Computed values

Task: estimate the r2SCAN result for ordered CdS0.2Te0.8(0 1 0) surface in Cm (film 6.8 angstroms in thickness).
Answer: theoretical band gap 1.92 eV

Q: What does HSE06 give for the (110) surface of MgIr2In in Fm-3m (8.9 Å film)?
A: The theoretical band gap is 0.00 eV.

Task: estimate the PBEsol result for a (11-20) film of AlSr (≈9 Å thick, Al → Ga substitution at the outermost Al sites).
Answer: mean nearest-neighbour distance 2.926 Å, vertical distance between the top and bottom atoms 6.823 Å and shortest interatomic distance between a substituted site and the remainder of the film 2.589 Å

Q: What does r2SCAN-L give for a neutral Ti vacancy (site 2 of 3) in HfNbTi3C5 in I4mm (50-atom cell, from the pure elements) (remark: doubtful: it includes the strain energy of another functional's geometry)?
A: The energy of formation is 8.16 eV.

Q: What does r2SCAN give for TaNb2VO8(0 1 0) surface in Imm2 (film 10.2 angstroms in thickness) (remark: not the ground state)?
A: The magnetic moment per atom is 0.24 μB/atom.

Task: estimate the PBEsol result for Bi2ZnF8 in C2/m.
Answer: formation energy from the elements -2.38 eV atom⁻¹

Task: estimate the HSE06 result for PdFeTi2Sb2 in I-42d.
Answer: theoretical band gap 1.14 eV

Q: What does HSE06 give for Ag2Pt3(10-11) surface in R-3m (film 4.8 angstroms in thickness) (remark: doubtful: it includes the strain energy of another functional's geometry)?
A: The E_surf is 1.59 J m⁻².

Task: estimate the PET-OMAD-S (machine-learned potential) result for a neutral Te vacancy (site 4 of 8) in Ge2BiSb3Te8 in Cm (42-atom cell, from the pure elements) (remark: doubtful: it includes the strain energy of another functional's geometry).
Answer: energy of formation 1.65 eV

Task: estimate the PBEsol result for a neutral missing tin atom (v(Sn)) (next to 4 Ge) in SnGe4Si in P1 (cell size N_atoms = 24).
Answer: density of states within about 0.4 eV of the Fermi energy 0.210 states/eV per atom

Q: What does MVS give for PdIrHfSc(1 1 0) surface in F-43m (film 4.6 angstroms in thickness)?
A: The density of states within about 0.2 eV of the Fermi energy is 0.724 states/eV per atom.

Task: estimate the PBEsol result for a barium-for-strontium substitution (Ba(Sr)) (6-fold site) in AgRuSr2O6 in R3 (substituted fraction x = 1/8).
Answer: theoretical energy of the lowest unoccupied state relative to the highest occupied state 0.000 eV